SevenNet-l3i5 (machine-learned potential) predicts that LaLuAl<sub>2</sub>O<sub>6</sub> (No. 123) has a volume per atom of 10.5 Å3/atom.
r2SCAN gives La<sub>2</sub>Si<sub>2</sub>O<sub>7</sub> (No. 4) a formation energy from the elements of -3.29 eV/atom.